DFT results

orthorhombic Ga$_{2}$NSb (Pmc2$_{1}$), uniaxial [100] strain of -2.4% by DFT (PBEsol) -> density of states within about 0.2 eV of the Fermi level 0.259 states/eV per atom, energy relative to the unstrained cell 2.886 meV/atom, uniaxial stress, positive in tension -1.750 GPa